Computed values

r2SCAN+rVV10 run on one Se atom on free-standing graphene with a single C vacancy whose 3 rim atoms are replaced by N (remark: bonds of the sheet break open; the atom probably desorbs more easily than it passes) finished: zero-point correction to the barrier to pass through the sheet from where it lands = 0.01 eV
DFT (PBEsol) run on a-InGaZnO4 terminated by OH at an areal density of 6.9 nm⁻², band of the O-H stretch of weakly hydrogen-bonded OH bonded to Ga (one mode per cell) at the reacting site before the step O-H* + SiH3(NiPr2) → O-SiH3* + HNiPr2, 1.2 nm² surface cell (remark: not checked against measurements; one small patch, and a learned potential made the glass; rough, from few k-points) finished: infrared intensity (per cell, summed over both in-plane directions) = 420 km/mol
rev-vdW-DF2 run on CH2C(CH)NH adsorbed on the Al/Cu-terminated (101) surface of θ-CuAl2 (remark: a pose that displaces a surface atom is lower) finished: shortest bond from adsorbate C to surface Cu = 2.02 Å, shortest bond from adsorbate C to surface Al = 2.05 Å, shortest bond from adsorbate N to surface Al = 1.88 Å, C-H bond length within the adsorbate = 1.10 Å, longest C-C bond length within the adsorbate = 1.46 Å, C-N bond length within the adsorbate = 1.35 Å
HSE06 hybrid DFT run on Ge (germanium), (V_Ge–V_Ge) defect complex, total magnetic moment 2 μB for q = -2 and 1 μB for q = -3 (remark: the spin is unsure; a lower electronic state was found; less sure for a partly filled level; such values missed their lab check) finished: relaxation energy (charge -2, from the geometry of charge -3) = 0.05 eV, Huang Rhys factor (charge -2, from the geometry of charge -3) = 6.0, effective phonon energy (charge -2, along the -2/-3 configuration coordinate) = 9 meV, relaxation energy (charge -3, from the geometry of charge -2) = 0.06 eV, Huang Rhys factor (charge -3, from the geometry of charge -2) = 7.6, effective phonon energy (charge -3, along the -2/-3 configuration coordinate) = 8 meV
DFT (PBEsol) run on α-cristobalite SiO2(101) with a single-silanol density of 4.9 nm⁻², band of the antisymmetric deformation of CH3 bonded to N (11 modes per cell) at the reacting site after the step Mg-O-H* + Hf(NMe2)4 → Mg-O-Hf(NMe2)3* + HNMe2 (earlier: MgCp2 binds at O-H and loses Cp as CpH, then H2O replaces the grafted group's Cp with OH, releasing CpH), 1.6 nm² surface cell (remark: such values missed their lab check in r2SCAN+rVV10; the product may have lower forms) finished: harmonic wavenumber (intensity-weighted mean) = 1416 cm-1
PBEsol on r2SCAN geometries run on an extra Mo atom in borophosphosilicate glass with three B and two P to 14 Si, charge +2, Fermi level at mid-gap, mean over cells' lowest sites (remark: not checked against measurements; the glass is a bond-switching model) finished: solution energy (against bulk Mo) = 5.05 eV, solution energy (against a free Mo atom) = -2.06 eV
transition-state theory on RPBE//r2SCAN+rVV10 run on Si(100)-2×1 fully terminated by H–Si–Si–H dimers, reaction Si-H* + TaF5 → Si-TaF4* + HF (ligand exchange on a hydrogen-ended surface), cell area 1.18 nm² (remark: not checked against measurements) finished: log10 of the rate of crossing the barrier in s⁻¹ (from the gas at 1 Torr, per free site, 100 °C) = -25.2, log10 of the rate of crossing the barrier in s⁻¹ (from the gas at 1 Torr, per free site, 200 °C) = -19.5, log10 of the rate of crossing the barrier in s⁻¹ (from the gas at 1 Torr, per free site, 300 °C) = -15.8, log10 of the rate of crossing the barrier in s⁻¹ (from the gas at 1 Torr, per free site, 400 °C) = -13.2
LAK on r2SCAN geometries run on a-InGaZnO (In:Ga:Zn = 2:1:2), O atom (bonded to 3 In; to 3 In and 1 Ga without the defect; 3.75 Å from the defect) at interstitial H (charge +1; as a hydroxyl; nearest metals Zn at 2.5 Å, In at 2.6 Å, In at 2.7 Å, Zn at 2.9 Å and In at 3.1 Å) (remark: such values missed their lab check; a learned potential made the glass) finished: quadrupole coupling C_Q of ¹⁷O = 3.00 MHz